Simulation summary

| Formula | Space group | Method | g(E_F) [per eV per atom] |
|---|---|---|---|
| Cu2InTe3 | Cc | r²SCAN+rVV10 | 0.41 |
| Sc2NiCu | No. 123 | r2SCAN | 0.71 |